DFT results

- ZrO2:(Y,Ta) in the polar Pca2₁ phase, on 6.25% and 6.25% of cation sites respectively, in-plane lattice fixed to the polar phase's (001) plane at -2% biaxial strain, most stable orientation of this phase, one Zr28Y2Ta2O64 special quasirandom structure: PBEsol (remark: not checked against measurements) smallest pseudocubic lattice constant 4.957 Å, median of the three pseudocubic lattice parameters 5.155 Å, length of the longest pseudocubic cell edge 5.279 Å
- Hf0.5Zr0.5O2:Gd,Ta (3.12 and 3.12 cat%, respectively) in the monoclinic P21/c phase, zero external stress, random alloy modelled by one Hf15Zr15GdTaO64 SQS: r²SCAN (remark: not checked against measurements) smallest pseudocubic lattice constant 5.141 Å, median of the three pseudocubic lattice parameters 5.210 Å, length of the longest pseudocubic cell edge 5.316 Å
- Hf0.5Zr0.5O2, polar orthorhombic phase (Pca21), in-plane lattice fixed to the polar phase's (001) plane at +3% biaxial strain, most stable orientation of this phase, one Hf16Zr16O64 special quasirandom structure: PBEsol (remark: not checked against measurements) smallest pseudocubic lattice constant 4.942 Å, median of the three pseudocubic lattice parameters 5.185 Å, length of the longest pseudocubic cell edge 5.400 Å
- tetragonal (P42/nmc) Hf0.5Zr0.5O2 with Ge on 6.25% of the cation sites and uncompensated vacancies on 1.56% of the O sites, stress-free, one quasi-random Hf15Zr15Ge2O63 cell: LDA (remark: not checked against measurements; the tetragonal cell is distorted, and is tetragonal only on average) smallest pseudocubic lattice constant 5.015 Å, median of the three pseudocubic lattice parameters 5.017 Å, length of the longest pseudocubic cell edge 5.111 Å
- tetragonal (P42/nmc) ZrO2 with Fe on 6.25% of the cation sites and compensating vacancies on 1.56% of the O sites, stress-free, one quasi-random Zr30Fe2O63 cell: HSE06 (remark: not checked against measurements) smallest pseudocubic lattice constant 5.073 Å, median of the three pseudocubic lattice parameters 5.074 Å, length of the longest pseudocubic cell edge 5.193 Å
- antipolar Pbca phase of ZrO2 with Gd and Nb substituted on 12.5% and 12.5% of the cation sites, respectively, zero external stress, random alloy modelled by one Zr24Gd4Nb4O64 SQS: PBEsol (remark: not checked against measurements) smallest pseudocubic lattice constant 5.046 Å, median of the three pseudocubic lattice parameters 5.099 Å, length of the longest pseudocubic cell edge 5.262 Å
- Ca-substituted polar orthorhombic HfO2 with Ca on 3.12% of cation sites and 1.56% of the O sites vacant to compensate it, in-plane lattice fixed to the polar phase's (001) plane at +2% biaxial strain, most stable orientation of this phase, one Hf31CaO63 special quasirandom structure: PBEsol (remark: not checked against measurements) smallest pseudocubic lattice constant 4.965 Å, median of the three pseudocubic lattice parameters 5.122 Å, length of the longest pseudocubic cell edge 5.337 Å
- antipolar orthorhombic (Pbca) ZrO2 with Al on 6.25% of the cation sites, compensating vacancies on 1.56% of the O sites and uncompensated vacancies on 1.56% of the O sites, stress-free, one quasi-random Zr30Al2O62 cell: r²SCAN (remark: not checked against measurements) smallest pseudocubic lattice constant 5.035 Å, median of the three pseudocubic lattice parameters 5.082 Å, length of the longest pseudocubic cell edge 5.230 Å
- Ca-substituted polar orthorhombic ZrO2 with Ca on 3.12% of cation sites and 1.56% of the O sites vacant to compensate it, in-plane lattice fixed to the polar phase's (111) plane at -2% biaxial strain, most stable orientation of this phase, one Zr31CaO63 special quasirandom structure: PBEsol (remark: not checked against measurements) smallest pseudocubic lattice constant 5.024 Å, median of the three pseudocubic lattice parameters 5.061 Å, length of the longest pseudocubic cell edge 5.214 Å
- tetragonal (P42/nmc) HfO2:Al with Al at a cation-site fraction of 12.5% and compensating V_O at an O-site fraction of 3.12%, in-plane lattice fixed to the polar phase's (111) plane at -2% biaxial strain, most stable orientation of this phase, one Hf28Al4O62 special quasirandom structure: LDA (remark: not checked against measurements; the tetragonal cell is distorted, and is tetragonal only on average) smallest pseudocubic lattice constant 4.971 Å, median of the three pseudocubic lattice parameters 5.005 Å, length of the longest pseudocubic cell edge 5.076 Å
- monoclinic (P21/c) Hf0.5Zr0.5O2 with Al on 3.12% of the cation sites, Sc on 3.12% of the cation sites and compensating vacancies on 1.56% of the O sites, stress-free, one quasi-random Hf15Zr15AlScO63 cell: HSE06 (remark: not checked against measurements) smallest pseudocubic lattice constant 5.138 Å, median of the three pseudocubic lattice parameters 5.173 Å, length of the longest pseudocubic cell edge 5.291 Å
- antipolar Pbca Hf0.5Zr0.5O2 co-doped with 6.25% Al and 3.12% Si on the cation sublattice and charge-compensated by 1.56% vacancies on the O sublattice, zero external stress, random alloy modelled by one Zr15Hf14Al2SiO63 SQS: PBEsol (remark: not checked against measurements) smallest pseudocubic lattice constant 5.004 Å, median of the three pseudocubic lattice parameters 5.044 Å, length of the longest pseudocubic cell edge 5.177 Å